First-principles data

Task: estimate the PBEsol on r2SCAN+rVV10 geometries result for a freestanding Hf₀.₅Zr₀.₅O₂ membrane with (110) faces and 6 cation layers, derived from the tetragonal P42/nmc polymorph (orientation given in the axes of a 3.6 × 3.6 × 5.2 Å cell, Hf planes alternating with Zr planes, 3 H₂O per surface, in-plane cell area 26 Å²) (remark: not checked against measurements; some molecules are loosely bound and turn easily; sensitive to the arrangement of H).
Answer: magnitude of the vacuum-level step across the film 0.31 eV

Task: estimate the PBEsol on r2SCAN+rVV10 geometries result for a free-standing (001) film of 6 cation layers cut from tetragonal (P42/nmc) ZrO2 (indexed on a 3.6 × 3.6 × 5.2 Å cell, with 2 × (O replaced by NH) on each face per 26 Å² cell) (remark: not checked against measurements; sensitive to the arrangement of H).
Answer: magnitude of the vacuum-level step across the film 0.00 eV

Q: What does r2SCAN+rVV10 give for a freestanding HfO₂ membrane with (001) faces and 6 cation layers, derived from the tetragonal P42/nmc polymorph (1 adsorbed HF per face per 25 Å² surface unit cell, indices based on a 3.6 × 3.6 × 5.2 Å unit cell) (remark: not checked against measurements; the film left that phase as it relaxed, and what it became depends on the search; sensitive to the arrangement of H)?
A: The magnitude of the vacuum-level step across the film is 0.21 eV.

Task: estimate the r2SCAN+rVV10 result for a self-supporting (112)-cut sheet of tetragonal anatase (I41/amd) TiO₂ made up of 6 layers of cations (each surface carrying 1 added H₂O per 29 Å²) (remark: not checked against measurements; sensitive to the arrangement of H).
Answer: magnitude of the vacuum-level step across the film 0.00 eV and ΔIP vs. bare film (bulk VBM reference, mean of both surfaces) -0.83 eV

Q: What does r2SCAN on r2SCAN+rVV10 geometries give for an unsupported (100) nanosheet of 8 cation layers taken from cubic rock-salt MgO (Fm-3m) (2 adsorbed HCl per face in a 2×2 cell (35 Å²)) (remark: not checked against measurements; sensitive to the arrangement of H)?
A: The magnitude of the vacuum-level step across the film is 1.65 eV.

Q: What does r2SCAN+rVV10 give for a free-standing (001) film of 6 cation layers cut from θ (C2/m) Al2O3 (indexed on a 11.8 × 2.9 × 5.6 Å cell, 2×1 cell, with 5 H2O taken up on each face per 34 Å² cell) (remark: not checked against measurements; some molecules are loosely bound and turn easily; sensitive to the arrangement of H)?
A: The magnitude of the vacuum-level step across the film is 0.01 eV and the ΔIP vs. bare film (bulk VBM reference, mean of both surfaces) is -1.72 eV.

Q: What does PBEsol on r2SCAN+rVV10 geometries give for a free-standing (01-11) film of 6 cation layers cut from hexagonal (P-3m1) La2O3 (indices based on a 3.9 × 3.9 × 6.1 Å unit cell, 2×1 supercell, coverage of 1 H₂O per 55 Å² on each side) (remark: not checked against measurements; sensitive to the arrangement of H)?
A: The magnitude of the vacuum-level step across the film is 0.00 eV.